According to DFT (PBEsol), ordered Zr0.5Ti0.5N (R-3m) has a V/N of 11 Å³/atom. At the RPBE level, the (110) surface of TaNbC2 (P4/mmm) (6.7 Å film) shows a calculated energy band gap of 0.0 eV. At the DFT-LDA level, a free-standing 2D crystal of SSeTi (R3m) (number of layers: 5) (remark: doubtful: the gap is so narrow that the bands may be crossed or inverted) shows a calculated smallest direct gap of 0.569 eV. At the DFT (PBEsol) level, SnSi3O8 (C2) (remark: doubtful) shows a directional harmonic mean hole mass ⟨1/mh*⟩⁻¹ of 4.074 m0.